| Compound | Symmetry | Functional | Calculated difference between the minimum direct gap and the fundamental band gap of the freestanding monolayer [eV] | IP of the freestanding monolayer [eV] | Vacuum potential step across an isolated monolayer [eV] | Calculated bulk-to-monolayer band-gap widening [eV] | 2D magnetization M_2D of a freestanding layer [μB per nm²] |
|---|---|---|---|---|---|---|---|
| tin diselenide | R-3m | r²SCAN+rVV10 | 0.35 | 6.33 | 0.00 | 0.55 | 0 |
| Te4 Zr1 | P21/m | r²SCAN+rVV10 | 0.03 | 4.68 | 0.00 | 0.18 | 0 |